DFT results

When Ga3S2SeTe3Tl3 in No. 1 (pressure: 1 GPa) is calculated with r2SCAN+D3(BJ), the lowest zone-center optical phonon frequency (negative if imaginary) is 32.22 cm⁻¹. We ran optB88-vdW on H2HfTe in No. 166 and found that its lowest zone-center optical phonon frequency (negative if imaginary) is 36.69 cm⁻¹. When ZrIrZnIn in F-43m (+1% uniaxial strain along [110]) is calculated with DFT-r2SCAN, the lowest zone-center optical phonon frequency (negative if imaginary) is 96.41 cm⁻¹. We ran DFT-PBEsol on CN2Nb2Ti2 in No. 44 and found that its lowest zone-center optical phonon frequency (negative if imaginary) is 175.2 cm⁻¹, its electron-phonon coupling parameter is 0.559 and its electron mean free path (EMFP) at 300 K is 3.510 nm. When Al3N2P in No. 119 is calculated with N12, the lowest zone-center optical phonon frequency (negative if imaginary) is 163.6 cm⁻¹. When Cr2Ni intermetallic in No. 69 (lattice parameters set to Nb2Ni values) is calculated with DFT-PBEsol, the lowest zone-center optical phonon frequency (negative if imaginary) is -114.3 cm⁻¹. We ran DFT-PBEsol on NiAuAgIn intermetallic in No. 119 (remark: doubtful: differences from other cells or methods may come from unequal k-meshes, smearings or other settings) and found that its lowest zone-center optical phonon frequency (negative if imaginary) is 110.0 cm⁻¹. We ran PET-MAD-S 1.6+D3(BJ) (machine-learned potential) on the rubidium gold iodide Rb5AuI4 in No. 139 and found that its lowest zone-center optical phonon frequency (negative if imaginary) is 13.28 cm⁻¹. When Ni3AuIn4 in Im-3m is calculated with MACE-MPA-0 (machine-learned potential), the lowest zone-center optical phonon frequency (negative if imaginary) is -34.05 cm⁻¹. We ran SevenNet-0 (machine-learned potential) on ZnSnSe3 in R-3 and found that its lowest zone-center optical phonon frequency (negative if imaginary) is 37.67 cm⁻¹. When AsGe2Hg2P3 in No. 5 is calculated with DFT-PBEsol, the lowest zone-center optical phonon frequency (negative if imaginary) is 34.26 cm⁻¹. When LaCu2Al3 in P6/mmm is calculated with DFT-r2SCAN, the lowest zone-center optical phonon frequency (negative if imaginary) is 101.3 cm⁻¹. We ran DFT-PBEsol on Ge2SiSn in No. 6 (+2% [010] uniaxial strain, lateral dimensions fixed) and found that its lowest zone-center optical phonon frequency (negative if imaginary) is 44.96 cm⁻¹. We ran DFT-r2SCAN on BeZn3Te4 in P-4m2 (-1.2% biaxial strain in the (100) plane) and found that its lowest zone-center optical phonon frequency (negative if imaginary) is 50.80 cm⁻¹, its average electronic part of the relative permittivity is 7.589 and its direction-averaged n(0) is 2.755. We ran AM05 on the zirconium manganese oxide Zr3MnO in No. 221 and found that its lowest zone-center optical phonon frequency (negative if imaginary) is 133.6 cm⁻¹. We ran PET-MAD-S 1.6 (machine-learned potential) on the tungsten molybdenum carbide W3MoC4 in No. 35 and found that its lowest zone-center optical phonon frequency (negative if imaginary) is 162.4 cm⁻¹.